DFT results

## tetragonal CdZnTe$_{2}$ [P-4m2, #115]
a search for surface states (r2SCAN+rVV10) results
remark: may differ on a face or cut of like energy
theoretical in-gap extent of unoccupied surface states below the bulk CBM: 0.00 eV
theoretical extension of filled surface states into the gap from the valence band edge: 0.01 eV
theoretical energy range of the band gap covered by surface states: 0.01 eV